Calculated properties

| Crystal | Space group | System | Method | Electron affinity [eV] |
|---|---|---|---|---|
| (1 1 0) AgMgCl3 surface | P21/m | 13.1 Å thin film | HISS | 3.34 |
| (1 0 0) ordered MgS0.5Se0.5 surface | Pmmn | 9.4 Å thin film | PBEsol | 3.82 |